- PbTi2SnW2O12 (Pc): r2SCAN meta-GGA ε_elec from r2SCAN 6.53
- epsilon-FeSi: r2SCAN meta-GGA density 6.35 g/cm3, E_coh 4.94 eV per atom, D(EF) 0.328 per eV per atom [observed: density 6.1 g/cm³ (cubic, 298 K)]